Within r²SCAN+rVV10//rev-vdW-DF2, the reaction MoH2Cp2* → MoH2(cyclo[CCHCHCHCH])(Cp)* + H* on Mo(110) precovered with 4.6 H per nm² (slab cell with a surface area of 1.75 nm²) (remark: the same calculation in rev-vdW-DF2 missed its lab check on clean surfaces' barriers) is found to have a reaction barrier measured from the adsorbed reactant of 0.96 eV and an E_TS relative to the gas-phase reactant of -3.96 eV.

PF3* dissociation to PF2* + F* over the Ru/Si-terminated CsCl-type RuSi(110) slab was studied in r²SCAN+rVV10//rev-vdW-DF2 (remark: the same calculation in rev-vdW-DF2 missed its lab check), where its reaction barrier measured from the adsorbed reactant equals 1.37 eV and its E_TS relative to the gas-phase reactant equals -0.52 eV.